DFT results

a-InGaZnO4 (cooling rate 3 K/ps), Zn atom (bonded to 4 O at 1.91 to 2.03 Å), defect-free quenched configuration #4 / HSE06 on r2SCAN geometries (remark: such values missed their lab check; a learned potential made the glass) / quadrupole coupling C_Q of ⁶⁷Zn: -23.9 MHz
stack of α-In2Se3-type In2S3 (fourfold side down), α-In2Se3-type In2S3 (fourfold side up) and α-In2Se3-type In2S3 (fourfold side up) (bottom to top) in AbBcA BaCcB CbAaC stacking, sites labeled bottom to top, uppercase for anions and lowercase for cations / rev-vdW-DF2 with spin-orbit coupling (remark: not checked against measurements; rough, as the gap is nearly or fully closed) / valence band maximum relative to the vacuum above (at 0.41 of the way from Γ to K): -4.573 eV / share of the valence band maximum on layer 1 from the bottom: 47 % / share of the valence band maximum on layer 2 from the bottom: 53 % / share of the valence band maximum on layer 3 from the bottom: 0.00 % / conduction band minimum relative to the vacuum above (at Γ): -4.628 eV / share of the conduction band minimum on layer 1 from the bottom: 2 %
NbCl5 adsorbed on a β-Si3N4(0001) surface terminated with 6.0 NH2 nm⁻² and 6.0 NH nm⁻², molecular adsorption, coverage 0.67 nm⁻² / r2SCAN+rVV10 (remark: not checked against measurements) / adsorption energy (negative if bound): -1.45 eV
α-Al2O3 (space group R-3c, rhombohedral), V_{Al}, net spin moment: 2 μB for charge +1, 3 μB for charge 0, metastable defect configuration for charge 0 / HSE06 + one-dimensional multiphonon theory (remark: a lower electronic state was found; one vibration describes it poorly; near or past the s-wave limit, so it only shows fast capture; such values missed their lab check badly, and real capture can be far faster) / direct multiphonon capture cross-section at 300 K (hole capture at charge 0): 4.8e-14 cm² / direct multiphonon capture cross-section at 150 K (hole capture at charge 0): 6.3e-14 cm² / direct multiphonon capture cross-section at 450 K (hole capture at charge 0): 4e-14 cm² / direct multiphonon capture coefficient at 300 K (hole capture at charge 0): 3.8e-07 cm³/s / activation energy of the capture cross-section near 300 K (hole capture at charge 0): -0.01 eV
reaction Ru(CH2CHCHCH2)(PhEt)* → Ru(cyclo[C(CHCH3)CHCHCHCHCH])(CH2CHCHCH2)* + H* on Ru(0001) precovered with 7.5 NH per nm², 1.59 nm² cell, PhEt: ethylbenzene / harmonic transition-state theory on r2SCAN+rVV10//rev-vdW-DF2 (remark: the same calculation in rev-vdW-DF2 missed its lab check on clean surfaces' barriers; may be too fast, as any rise to the separated fragments isn't counted) / log10 of the forward rate constant in s⁻¹ (200 °C): 6.1 / log10 of the forward rate constant in s⁻¹ (300 °C): 7.3 / log10 of the forward rate constant in s⁻¹ (400 °C): 8.1 / log10 of the reaction probability per collision from the gas (300 °C, if the layer doesn't block it): 0.0
dangling bond of N3≡Si• type near the Si3N4 interface with both polar faces of Al0.25Ga0.75N, 5.1 Å into amorphous Si3N4 from interface 2 (N face, (000-1), of Al0.25Ga0.75N) / HSE06 (remark: one site in one model; shallow levels aren't counted) / stable charge with the Fermi level at the VBM of Al0.25Ga0.75N: 1 e / stable charge with the Fermi level at the CBM of Al0.25Ga0.75N: -1 e
gaseous SiCl(NMe2), name: chloro(dimethylamido)silicon / binary-encounter-Bethe (BEB) theory on Hartree-Fock orbitals with an ωB97M-V threshold (remark: not checked against measurements) / total electron-impact ionization cross section at 10 eV: 0.194 Å² / total electron-impact ionization cross section at 12 eV: 0.817 Å² / total electron-impact ionization cross section at 15 eV: 2.25 Å² / total electron-impact ionization cross section at 20 eV: 5.30 Å² / total electron-impact ionization cross section at 30 eV: 9.68 Å² / total electron-impact ionization cross section at 50 eV: 13.2 Å²
aqueous cleavage of the Si-N bond of Si(NH2)2(OH)-NHSiH3 (a cluster model of silicon nitride) by NH2OH (by its O), 3 additional explicit water molecules, 1 M etchant, associative pathway, not the lowest path found / LC-ωPBE-D3(BJ)/SMD//B3LYP-D4 (remark: this method missed its lab check; ωB97M-V's Si-N barriers are far below those from measured etch rates) / Gibbs energy barrier at 25 °C (largest rise from the reactants or any minimum reached first): 65.2 kJ/mol
gas-phase abstraction NbH3Cp2 + OH → NbH2Cp2 + H2O / ωB97X-D3(BJ) / Nb-H distance (reacting bond in the first reactant): 1.74 Å / Nb-H Mayer bond order (reacting bond in the first reactant): 0.85 / Hirshfeld charge on the Nb in the first reactant: 0.41 e
otherwise H-covered Si(001)-2×1, reaction GeCl4(g) → GeCl3* + Cl* (dissociative adsorption; GeCl3 goes to the Si atom and Cl to the Ge atom) at neighbouring atoms of two dimers in one row (bare Si and bare Ge), 2.36 nm² cell / rev-vdW-DF2//r2SCAN+rVV10 (remark: r2SCAN+rVV10 missed its lab check on barriers; a lower path may exist) / activation barrier (from the adsorbed state): 0.10 eV / transition-state energy (relative to the separated reactants): -0.31 eV / reverse barrier: 2.51 eV / overall barrier (largest rise from any state to a later one): 0.10 eV
bixbyite In2O3 (space group Ia-3), N on O's site next to a vacancy of In, in its lowest form at each charge / HSE06 (remark: the supercell may bias an open shell's anisotropy; not checked against measurements) / change in formation energy at a hydrostatic volume change of -1.5% (charge 0): 42 meV / change in formation energy at a hydrostatic volume change of +1.5% (charge 0): -60 meV / change in formation energy at -2% biaxial strain in the (001) plane in the most favourable orientation (charge 0): -78 meV / change in formation energy at +2% biaxial strain in the (001) plane in the most favourable orientation (charge 0): -228 meV / change in formation energy at -1% strain under uniaxial stress along [110] in the most favourable orientation (charge 0): -62 meV / change in formation energy at +1% strain under uniaxial stress along [110] in the most favourable orientation (charge 0): -53 meV
the reaction IrCp(CO)* → Ir(Cp)* + CO* on Ir(211) / RPBE//rev-vdW-DF2 (remark: this method puts whole depositions too far uphill) / reaction energy (each species adsorbed separately): -0.67 eV
reaction cyclo[C(CH2CH3)CH2CH2CHCH]* → EtCpH* + H* on Al/Ir-terminated IrAl(110), EtCpH: 1-ethylcyclopentadiene / r2SCAN+rVV10//rev-vdW-DF2 (remark: the same calculation in rev-vdW-DF2 missed its lab check; the barrier may be too low, as DFT didn't follow the whole path) / activation barrier from the adsorbed reactant: 0.46 eV
a-InGaZnO (In:Ga:Zn = 1:2:1), H atom (neighbours Zn at 1.78 Å (which has 4 O); nearest O at 2.42 and 2.43 Å) with the most spin in its sphere at interstitial H (charge 0; as H on metal; nearest metals Zn at 1.8 Å, Ga at 2.5 Å, Ga at 2.9 Å, Ga at 3.0 Å and Ga at 3.1 Å) / LAK on r2SCAN geometries (remark: a learned potential made the glass; this form is never the stable one in HSE06) / isotropic ¹H hyperfine coupling: 1119 MHz / principal ¹H hyperfine value (smallest in size): 1117 MHz / principal ¹H hyperfine value (middle in size): 1118 MHz / principal ¹H hyperfine value (largest in size): 1123 MHz
the gas-phase dissociative ionization e⁻ + InF3(NHMe2) → InF2(NHMe2) + F⁺ + 2 e⁻ / PBE0-D3(BJ)//ωB97X-D3(BJ) (remark: not checked against measurements) / thermochemical threshold energy at 0 K: 22.10 eV
gas-phase reaction Ir(Me-amd)(CO)2 + NH3 → Ir(NH2)(CO)2 + HMe-amd, Me-amd: N,N'-dimethylacetamidinato / PBE0-D3(BJ) (remark: not checked against measurements; the saddle lies below the separated products; the reactants first form a complex; the barrier from the reactants' complex may be much higher) / activation enthalpy at 298 K (one step, from separated reactants): -23.1 kJ/mol / activation entropy at 298 K and 1 bar (one step, from separated reactants): -173 J/(mol K)